DFT-HSE06 gives B19 WIr [Pmma, No. 51] (+2.4% uniaxial strain along [001], other dimensions held) a density of states within about 0.2 eV of the Fermi level of 0.518 states/eV per atom, an energy relative to the unstrained cell of 16.91 meV/atom and a uniaxial stress, positive in tension of 14.68 GPa.
MS2 predicts that gamma-iron (-1.5% uniaxial strain along [110]) has a density of states within about 0.2 eV of the Fermi level of 0.870 states/eV per atom, a mean Fermi velocity of 4.473 10⁵ m/s, a spin polarisation near the Fermi level of -32.26 %, a largest spin moment on one atom of 2.558 μB, an energy relative to the unstrained cell of -48.26 meV/atom and a uniaxial stress, positive in tension of 15.35 GPa. Experiment gives unstrained Fe (γ (fcc), Fm-3m) an ordered moment of 0.7 μB (for Fe, approximate, metastable γ-Fe at low temperature).
DFT-r2SCAN predicts that PdSi (palladium monosilicide) [C2/m, No. 12] (on the lattice of NiSi) has a density of states within about 0.2 eV of the Fermi level of 0.220 states/eV per atom, a shear modulus (Hill average) of 79.98 GPa, a Young's modulus (Hill average) of 226.7 GPa, a Poisson's ratio (Hill average) of 0.417, a longitudinal speed of sound in a polycrystal of 7.721 km/s and a transverse speed of sound in a polycrystal of 2.913 km/s.
rev-vdW-DF2 gives 1T-vanadium disulfide (at 4.5 GPa) a density of states within about 0.2 eV of the Fermi level of 0.686 states/eV per atom and a mean Fermi velocity of 3.423 10⁵ m/s.
DFT-PBEsol predicts that Fe₂PtAl₃ [P4/mmm, No. 123] has a density of states within about 0.2 eV of the Fermi level of 0.744 states/eV per atom, a spin polarisation near the Fermi level of -40.80 % and a largest spin moment on one atom of 0.269 μB.
GFN1-xTB (tight binding) gives TiS₂ (titanium disulfide) [P6₃/mmc, No. 194] (remark: doubtful: it relaxed to a cell whose proportions differ from the given one's by over 8%) a density of states within about 0.2 eV of the Fermi level of 1.321 states/eV per atom.
DFT-PBEsol gives TiNi2Pt [P4/mmm] (remark: doubtful: the average over energy may be far from the value at the Fermi level itself, and can even change the other way) a density of states within about 0.2 eV of the Fermi level of 0.331 states/eV per atom.
DFT-HSE06 gives MgCrH6 [R-3] a density of states within about 0.2 eV of the Fermi level of 0.058 states/eV per atom, a spin polarisation near the Fermi level of 0.09 % and a largest spin moment on one atom of 2.910 μB.